DFT results

[r²SCAN+rVV10 with HSE06 band edges] black P, Hᵢ: unpaired electrons (charge +1) = 0.00, unpaired electrons (charge 0) = 1